Al3Ni in Pnma, interstitial Ni by RPBE + transition-state theory with r2SCAN vibrations (remark: the same calculation in r2SCAN missed its lab check on diffusion in compounds) => log₁₀ of the defect's own diffusivity parallel to a (cm²/s, not multiplied by defect concentration) at 300 °C -12.2
the Ir adatom on fcc Ir(311), ideal cut by RPBE + transition-state theory with r2SCAN vibrations (remark: the same calculation in r2SCAN missed its lab check) => decimal logarithm of the defect diffusivity in cm²/s for surface migration across [01̄1] at 300 °C -14.3, decimal logarithm of the surface diffusion product δD_s in cm³/s at 100 °C, across [01̄1] -35.3, decimal logarithm of the surface diffusion product δD_s in cm³/s at 300 °C, across [01̄1] -26.3, decimal logarithm of the surface diffusion product δD_s in cm³/s at 400 °C, across [01̄1] -23.8
Ta_ad on Si-terminated Ta₂Si(211) (CuAl₂ prototype), top atoms rearranged into the most stable geometry found in the bulk-terminated surface cell by PBEsol + transition-state theory with r2SCAN vibrations (remark: the same calculation in r2SCAN missed its lab check on pure metals' adatoms; this form of the face wouldn't be stable in equilibrium) => log₁₀(D_∥ / cm² s⁻¹) of the defect at 300 °C, parallel to [1̄11] -15.3, log₁₀ δD (surface mass transport, cm³/s, 100 °C, along [1̄11], stoichiometric) -40.0, log₁₀ δD (surface mass transport, cm³/s, 300 °C, along [1̄11], stoichiometric) -29.7, log₁₀ δD (surface mass transport, cm³/s, 400 °C, along [1̄11], stoichiometric) -26.8
Al vacancy on Al/Au-terminated fluorite AuAl2(110), ideal bulk termination by PBEsol + transition-state theory with r2SCAN vibrations (remark: the same calculation in r2SCAN missed its lab check on pure metals' adatoms; this ideal face wouldn't be stable in equilibrium) => decimal logarithm of the defect diffusivity in cm²/s for surface migration across [1̄10] at 300 °C -6.3, log10 of the mass-transfer surface diffusivity δ_s·D_s in cm^3/s across [1̄10] at 100 °C, stoichiometric composition -27.2, log10 of the mass-transfer surface diffusivity δ_s·D_s in cm^3/s across [1̄10] at 300 °C, stoichiometric composition -21.3, log10 of the mass-transfer surface diffusivity δ_s·D_s in cm^3/s across [1̄10] at 400 °C, stoichiometric composition -19.6
Al adatom on Al-terminated Cmmm Al2Ti(001), ideally cleaved at the most stable terminating plane, a shorter than b by PBEsol + transition-state theory with r2SCAN vibrations (remark: the same calculation in r2SCAN missed its lab check on pure metals' adatoms; this ideal face wouldn't be stable in equilibrium) => log₁₀(D_∥ / cm² s⁻¹) of the defect at 300 °C, parallel to [100] -7.6
Pt2Al3 in P-3m1, Pt vacancy by PBEsol + transition-state theory with r2SCAN vibrations (remark: the same calculation in r2SCAN missed its lab check on diffusion in compounds; a lower path may exist) => log10(D_defect,c / cm² s⁻¹) at 300 °C -26.9
Pd2Si in P-62m, Pd-Si divacancy by PBEsol + transition-state theory with r2SCAN vibrations (remark: the same calculation in r2SCAN missed its lab check on diffusion in compounds; the vibrations may not be converged with the k-points; a lower path may exist; may depend on the cell's size; the crystal distorts easily, so it may depend on the cell; may be far off, as the crystal is nearly unstable; an unusually small prefactor, for which the harmonic approximation is untested) => log10(D_defect,c / cm² s⁻¹) at 300 °C -9.4
CuAl2 in I4/mcm, interstitial Cu by RPBE + transition-state theory with r2SCAN vibrations (remark: the same calculation in r2SCAN missed its lab check on diffusion in compounds) => log₁₀(D_d / cm² s⁻¹) of the defect itself at 300 °C, perpendicular to the c axis -10.6
Al3Lu in Pm-3m, Al vacancy by RPBE + transition-state theory with r2SCAN vibrations (remark: the same calculation in r2SCAN missed its lab check on diffusion in compounds) => base-10 logarithm of the defect diffusivity in cm²/s at 300 °C -8.4
Al₃V in I4/mmm, Al-site vacancy (v(Al)), D0₂₂ phase by RPBE + transition-state theory with r2SCAN vibrations (remark: the same calculation in r2SCAN missed its lab check on diffusion in compounds) => log₁₀(D_d / cm² s⁻¹) of the defect itself at 300 °C, perpendicular to the c axis -7.8
Ru_ad on Si-terminated RuSi(210) (CsCl prototype), most stable termination, unreconstructed by r2SCAN + transition-state theory with r2SCAN vibrations (remark: this method missed its lab check on pure metals' adatoms; a lower path may exist; uses lower magnetic states in which it wasn't relaxed; this ideal face wouldn't be stable in equilibrium) => decimal logarithm of the defect diffusivity in cm²/s for surface migration across [001] at 300 °C -29.6, log10 of the mass-transfer surface diffusivity δ_s·D_s in cm^3/s across [001] at 100 °C, stoichiometric composition -67.4, log10 of the mass-transfer surface diffusivity δ_s·D_s in cm^3/s across [001] at 300 °C, stoichiometric composition -46.3, log10 of the mass-transfer surface diffusivity δ_s·D_s in cm^3/s across [001] at 400 °C, stoichiometric composition -40.5
Cu₂Al₃ in P3̄m1, native Al interstitial (Alᵢ) by PBEsol + transition-state theory with r2SCAN vibrations (remark: the same calculation in r2SCAN missed its lab check on diffusion in compounds) => log10(D_defect,c / cm² s⁻¹) at 300 °C -6.8
ZrSi in Cmcm, interstitial Zr by RPBE + transition-state theory with r2SCAN vibrations (remark: the same calculation in r2SCAN missed its lab check on diffusion in compounds; its lowest form is Zr on Si's site plus Si interstitial; a lower path may exist) => log₁₀ of the defect's own diffusivity parallel to a (cm²/s, not multiplied by defect concentration) at 300 °C -15.3
ZrSi₂ in Cmcm, native Si interstitial (Siᵢ) by r2SCAN + transition-state theory with r2SCAN vibrations (remark: this method missed its lab check on diffusion in compounds) => log10(D_defect,c / cm² s⁻¹) at 300 °C -10.2
the Sc adatom on Al-terminated CsCl-type ScAl(100), ideal cut, lowest-energy termination by PBEsol + transition-state theory with r2SCAN vibrations (remark: the same calculation in r2SCAN missed its lab check on pure metals' adatoms; its lowest form is Sc on Al's site plus Al adatom) => lg D_defect (D in cm²/s, 300 °C) -9.3, lg(δD) for surface mass transport, δD in cm³/s, T = 100 °C, stoichiometric crystal -30.4, lg(δD) for surface mass transport, δD in cm³/s, T = 300 °C, stoichiometric crystal -22.9, lg(δD) for surface mass transport, δD in cm³/s, T = 400 °C, stoichiometric crystal -20.9
the Al vacancy on Al/Sc-terminated L12 Al3Sc(211), ideal cut, lowest-energy termination by r2SCAN + transition-state theory with r2SCAN vibrations (remark: this method missed its lab check on pure metals' adatoms; a lower path may exist; uses lower magnetic states in which it wasn't relaxed) => decimal logarithm of the defect diffusivity in cm²/s for surface migration across [011̄] at 300 °C -21.0, log10 of the mass-transfer surface diffusivity δ_s·D_s in cm^3/s across [011̄] at 100 °C, stoichiometric composition -50.2, log10 of the mass-transfer surface diffusivity δ_s·D_s in cm^3/s across [011̄] at 300 °C, stoichiometric composition -35.5, log10 of the mass-transfer surface diffusivity δ_s·D_s in cm^3/s across [011̄] at 400 °C, stoichiometric composition -31.4
Si adatom on Ni/Si-terminated fluorite NiSi2(331), most stable termination, unreconstructed by RPBE + transition-state theory with r2SCAN vibrations (remark: the same calculation in r2SCAN missed its lab check on pure metals' adatoms; this ideal face wouldn't be stable in equilibrium) => decimal logarithm of the defect diffusivity in cm²/s for surface migration across [1̄10] at 300 °C -7.9
the Si vacancy on Y-terminated CrB-type YSi(010), ideal cut, lowest-energy termination by r2SCAN + transition-state theory with r2SCAN vibrations (remark: this method missed its lab check on pure metals' adatoms; uses lower magnetic states in which it wasn't relaxed; this ideal face wouldn't be stable in equilibrium) => decimal logarithm of the defect diffusivity in cm²/s for surface migration across [001] at 300 °C -28.6, log10 of the mass-transfer surface diffusivity δ_s·D_s in cm^3/s across [001] at 100 °C, stoichiometric composition -72.6, log10 of the mass-transfer surface diffusivity δ_s·D_s in cm^3/s across [001] at 300 °C, stoichiometric composition -50.2, log10 of the mass-transfer surface diffusivity δ_s·D_s in cm^3/s across [001] at 400 °C, stoichiometric composition -44.0
Si adatom on the Si-terminated (101) surface of ThSi₂-type LaSi₂, top atoms rearranged into the most stable geometry found in the bulk-terminated surface cell by RPBE + transition-state theory with r2SCAN vibrations (remark: the same calculation in r2SCAN missed its lab check on pure metals' adatoms; a lower path may exist) => log₁₀(D_∥ / cm² s⁻¹) of the defect at 300 °C, parallel to [010] -5.9, log₁₀ δD (surface mass transport, cm³/s, 100 °C, along [010], stoichiometric) -18.4, log₁₀ δD (surface mass transport, cm³/s, 300 °C, along [010], stoichiometric) -15.4, log₁₀ δD (surface mass transport, cm³/s, 400 °C, along [010], stoichiometric) -14.5
Al₈Mo₃ in C2/m, Al–Mo vacancy pair, unit cell angle β = 101° by PBEsol + transition-state theory with r2SCAN vibrations (remark: the same calculation in r2SCAN missed its lab check on diffusion in compounds; a lower path may exist) => log10(D_defect,c / cm² s⁻¹) at 300 °C -32.6
Si vacancy on the Si/Ta-terminated (112̄0) surface of C40 TaSi₂, most stable termination, unreconstructed by PBEsol + transition-state theory with r2SCAN vibrations (remark: the same calculation in r2SCAN missed its lab check on pure metals' adatoms; its lowest form is Si vacancy plus Si on Ta's site plus Ta on Si's site; this ideal face wouldn't be stable in equilibrium) => decimal logarithm of the defect diffusivity in cm²/s for surface migration across [001] at 300 °C -15.0, log10 of the mass-transfer surface diffusivity δ_s·D_s in cm^3/s across [001] at 100 °C, stoichiometric composition -47.8, log10 of the mass-transfer surface diffusivity δ_s·D_s in cm^3/s across [001] at 300 °C, stoichiometric composition -34.2, log10 of the mass-transfer surface diffusivity δ_s·D_s in cm^3/s across [001] at 400 °C, stoichiometric composition -30.4
RhSi in Pnma, Rh-site vacancy (V(Rh)) by r2SCAN + transition-state theory with r2SCAN vibrations (remark: this method missed its lab check on diffusion in compounds; a lower path may exist) => log10(D_defect,c / cm² s⁻¹) at 300 °C -29.6
Zr adatom on Al-terminated L12 Al3Zr(110), most stable termination, unreconstructed by RPBE + transition-state theory with r2SCAN vibrations (remark: the same calculation in r2SCAN missed its lab check on pure metals' adatoms) => decimal logarithm of the defect diffusivity in cm²/s for surface migration across [001] at 300 °C -13.2, log10 of the mass-transfer surface diffusivity δ_s·D_s in cm^3/s across [001] at 100 °C, stoichiometric composition -39.2, log10 of the mass-transfer surface diffusivity δ_s·D_s in cm^3/s across [001] at 300 °C, stoichiometric composition -28.8, log10 of the mass-transfer surface diffusivity δ_s·D_s in cm^3/s across [001] at 400 °C, stoichiometric composition -26.0
Si adatom on the Si termination of C49-HfSi₂(021), ideal bulk termination by RPBE + transition-state theory with r2SCAN vibrations (remark: the same calculation in r2SCAN missed its lab check on pure metals' adatoms; a lower path may exist; another, rearranged cut of this plane is lower; this ideal face wouldn't be stable in equilibrium) => decimal logarithm of the defect diffusivity in cm²/s for surface migration across [100] at 300 °C -11.5